Computed values

* missing O atom with 2 H atoms added, near the boundary of monoclinic HfO₂(001) on amorphous SiO₂, 1.5 Å into the monoclinic HfO2 from interface 1: TASK (remark: one site in one model; the passivant doesn't stay bonded at the defect; includes a wider rearrangement of the stack; its depth differs with its charge; the same calculation in HSE06 missed its lab check) thermodynamic transition level ε(+4/+2) referenced to the valence band maximum of monoclinic HfO₂ 1.84 eV